Calculated properties

Crystal	Space group	System	Theory	Remark	Result
bare Ge(100), with buckled dimers (p(2×2))	-	band of the C-H stretch of CH3 bonded to N (the highest in wavenumber of 3 such; 3 modes per cell) at the reacting site after the step Hf(NMe2)4 → Hf(NMe2)3* + NMe2*, 1.3 nm² cell	r2SCAN+rVV10	the product may have lower forms	average length of the stretching bonds 1.100 Å; k_∥ (Cartesian, interatomic, along the bond) 27.7 eV/Å²
first transition state in the aqueous cleavage of the Si-N bond of Si(NH2)(OH)2-NH2 (a cluster model of silicon nitride) by F⁻ with NH4⁺	-	3 further explicit waters, etchant at 1 mol/L, its parts already together, associative path; at this point: Si-F forms	B3LYP-D4/C-PCM	-	Si–N distance to the leaving group 1.734 Å; imaginary frequency magnitude 149 cm^-1; forming Si–F bond distance 2.267 Å; ∠(incoming group···central atom–leaving group) 81 deg
gaseous PtBr2(CO)2	-	name: dibromodicarbonylplatinum	G0W0@ωB97X-D3(BJ)//ωB97X-D3(BJ)	not checked against measurements	binding energy of occupied level 7, counted from the highest, with levels of like energy grouped 12.3 eV; binding energy of occupied level 8, counted from the highest, with levels of like energy grouped 12.5 eV; binding energy of occupied level 9, counted from the highest, with levels of like energy grouped 13.5 eV; binding energy of occupied level 10, counted from the highest, with levels of like energy grouped 17.8 eV; binding energy of occupied level 11, counted from the highest, with levels of like energy grouped 18.3 eV; binding energy of occupied level 12, counted from the highest, with levels of like energy grouped 20.7 eV
N(CH3)3 release from AlH3(N(CH3)3)* on Mo(110) precovered with 5.3 Br per nm², leaving AlH3* and N(CH3)3*	-	slab area 1.12 × 10⁻¹⁴ cm² per cell	RPBE//rev-vdW-DF2	the layer rearranges into a higher form than its reference, and a lower one may exist; only an estimate, as no saddle converged	transition-state energy referenced to the vapor-phase reactant -0.25 eV
a-InGaZnO (In:Ga:Zn = 3:2:1)	-	O atom (bonded to 2 In and 1 Ga; 2.81 Å from the defect) at interstitial H (charge -1; as a hydroxyl; nearest metals Ga at 2.5 Å, In at 2.7 Å, In at 2.9 Å, In at 2.9 Å and In at 3.0 Å)	DFT-r2SCAN	such values missed their lab check; a learned potential made the glass; it may ionize in a larger cell; metals trap two of the electrons, and in HSE06 such forms are almost never as stable as charge +1; includes a lasting rearrangement of the glass	¹⁷O NMR quadrupolar coupling parameter C_Q 5.45 MHz; EFG asymmetry parameter η 0.12
TaSi2	P6222	C40 structure, in tension along [2-1-10], other stresses relaxed	RPBE	-	true stress σ at a tensile strain of 1% 3.06 GPa; true stress σ at a tensile strain of 2.5% 7.22 GPa; true stress σ at a tensile strain of 5% 13.2 GPa; true stress σ at a tensile strain of 7.5% 18.0 GPa; true stress σ at a tensile strain of 10% 21.7 GPa; true stress σ at a tensile strain of 12.5% 24.3 GPa
orthorhombic ZrSi2 (zirconium disilicide)	Cmcm	Ir_i center	optB86b-vdW on r2SCAN geometries	not checked against measurements	dissolution energy of Ir, referenced to bulk Ir -0.82 eV
hydroxylated (101) face of α-cristobalite SiO2 with 4.9 OH nm⁻² present as single silanols	-	band of the Si-O stretch of O bonded to Ru and Si (mixed with the bend of CH bonded to two C and Ru; C-C stretch of CH bonded to two C and Ru; 2 modes per cell) at the reacting site before the step O-Ru(C5H5)* + H2O → O-Ru(OH)* + CpH (earlier: RuCp2 binds at O-H and loses Cp as CpH), computational cell 1.6 nm² in area	r2SCAN+rVV10	-	average length of the stretching bonds 1.592 Å; k_∥ (Cartesian, interatomic, along the bond) 31.0 eV/Å²; relative contribution of the named vibration to the band 37 %
wurtzite aluminum nitride	-	Y_Al-Li_Al associate, defect charge of -2	DFT-r2SCAN	such values missed their lab check	initial-state N 1s core-level shift ΔE_B with respect to the perfect crystal for the atom at 1.4 Å from the defect centre -2.39 eV; initial-state N 1s core-level shift ΔE_B with respect to the perfect crystal for the atom at 2.0 Å from the defect centre -1.38 eV; ΔE_B(N 1s) relative to the perfect crystal (initial state, mean of 2 atoms 2.8 Å from the defect centre) -1.44 eV; ΔE_B(N 1s) relative to the perfect crystal (initial state, mean of 2 atoms 3.0 Å from the defect centre) -2.08 eV; initial-state N 1s core-level shift ΔE_B with respect to the perfect crystal for the atom at 3.6 Å from the defect centre -1.06 eV
rhombohedral Bi2Se3	R-3m	interstitial C	G0W0@r2SCAN + r2SCAN+rVV10 relaxation energies	a lower state may be missing; spin-orbit coupling matters here, and is left out; a charge may not be stable; not converged with the cell's size; not checked against measurements	(4+/3+) CTL above the VBM 0.49 eV; (2+/+) CTL above the VBM 0.42 eV
ZnF2 (bulk)	P42/mnm	etch reaction ZnF2(s) + 2 Hdmae(g) → Zn(dmae)2(g) + 2 HF(g) (dmae = 2-dimethylaminoethoxide)	rev-vdW-DF2//r2SCAN+rVV10	only r2SCAN+rVV10 has a lab check's verdict	overall reaction energy per atom removed 1.91 eV
Ti-O bond breaking by OH⁻(aq) in TiO2 modeled as a Ti(OH)3-OTi(OH)3 cluster	-	2 additional explicit water molecules, 1 M etchant, hydrolysis	ωB97M-V/SMD//B3LYP-D4	this method missed its lab check; the change with temperature is unreliable; the metal has fewer neighbors than in many solids, so may react far more easily than its film; the metal may hold too few waters; ωB97M-V's barriers on metals are below measured ones; forms with a further bridge, which can be much lower, were left out	ΔG‡(80 °C, largest rise from reactants or any earlier minimum) 37.1 kJ mol⁻¹; log10(k_Eyring/s⁻¹) per bond at 80 °C with 1 mol/L etchant 7.4
bare (111)-oriented rhodium surface	-	Cl atom (in Cl2OW; bonded to W) of reacted WOCl4 (split into Cl2OW (on Rh) and 2 × Cl (on Rh)), surface coverage 1.01 nm⁻²	RPBE ΔSCF on r2SCAN+rVV10 geometries	its lab check passed, but had no case like this; other products may be lower	BE(Cl 2p3/2) relative to the Fermi edge with single-line experimental calibration 198.72 eV
the reaction Ni(CH2CHCH2)(Cp)* → Ni(cyclo[CCHCHCHCH])(CH2CHCH2)* + H* on Ni-terminated δ-Ni2Si(100) (axes b < a < c) precovered with 22.9 Ni per nm²	-	1.05 nm² cell	harmonic transition-state theory on r2SCAN+rVV10//rev-vdW-DF2	the same calculation in rev-vdW-DF2 missed its lab check on clean surfaces' barriers; may include the slab's own magnetism; an adsorbate's ring lies on the surface, and has nearly left its metal; an adsorbed state may be short-lived; the program warned about an electronic state; may be too fast, as any rise to the separated fragments isn't counted	log10 of the rate constant of the forward reaction in s⁻¹ at 200 °C 6.2; log10 of the rate constant of the forward reaction in s⁻¹ at 300 °C 7.4; log10 of the rate constant of the forward reaction in s⁻¹ at 400 °C 8.2
oxidation of the Ge–Ge bond in the germanium cluster model Ge(OH)F2–GeH3 by peracetic acid in aqueous solution	-	3 further explicit waters, etchant at 1 mol/L, a second alternative to the lowest path found, multistep oxidation	ωB97M-V/SMD//B3LYP-D4	this method missed its lab check; rough, as a constrained structure stands in for a saddle; ωB97M-V's barriers for Ge and SiGe are far above those from measured etch rates	ΔG‡(25 °C, largest rise from reactants or any earlier minimum) 100.5 kJ mol⁻¹
bare (0001)-oriented cobalt surface	-	surface Co atom (bonded to H and 9 Co, and to Si of the adsorbate; 0.1 Å above the adsorbate-free surface's top heavy atom; one of 6 alike) beside intact adsorbed trisilylamine, surface coverage 1.19 nm⁻²	RPBE ΔSCF on r2SCAN+rVV10 geometries	its lab check passed, but had no case like this; at best metastable, as a reacted form is lower; about the mean of a spin-split line	cobalt 2p3/2 core-electron binding energy shift (ΔCEBE) from the same level in the substrate 0.03 eV